compound; space group; system; method; remark; largest spin moment on one atom [μB]
SrMn2F6; C2/m; (010) facet, 4.1 Å thick film; r2SCAN; not the ground state; 4.231
manganese selenide; I-4m2; -; AM05; -; 4.115
PdCrO4; I41md; (110) surface, 4.5 Å film; PBEsol; -; 0.000
Mg2SiO4; Cmc21; Ru substituting for Si, 1 in 6; mBEEF; doubtful: differences from other cells or methods may come from unequal k-meshes, smearings or other settings; 1.478
UV2O6; P-31m; (11-20) facet, 7.4 Å thick film; PBEsol; -; 1.252
Engel's salt (KMgH9C2O10); -; neutral O self-interstitial (O_i), 46-site supercell; r2SCAN; doubtful: differences from other cells or methods may come from unequal k-meshes, smearings or other settings; 1.410
SrMnPdAs2; I-4m2; (100) facet, 8.3 Å thick film; HSEsol; -; 4.000
Cs2NiCl5; I4mm; (100) surface, 14.4 Å film; PBEsol; -; 0.653
V2Cr2GaSe8; Imm2; (110) surface, 5.0 Å film; HSE06; -; 3.141
CrGe2F6; P-1; two-dimensional crystal, thickness 1 layer; LDA+U; -; 3.118
Ba2UMnS5O; I4mm; -; HSE06; -; 4.330
SrI2-type europium(II) iodide; -; -; PBEsol; -; 6.942